Within r2SCAN+SOC, Y3SeS2 (P-3m1) is found to have a formation energy of -2.2 eV per atom. Within r2SCAN meta-GGA, lithium osmium fluoride (LiOsF6) (P312) is found to have a lowest optical phonon at the zone centre (negative if imaginary) of 127.2 cm⁻¹.